Compound, Space group, Theory, Mean distance between the tin site and the 6 closest atoms [angstrom]
ordered SnS0.25Se0.25Te0.5, "C2/m, #12", LDA, 3.012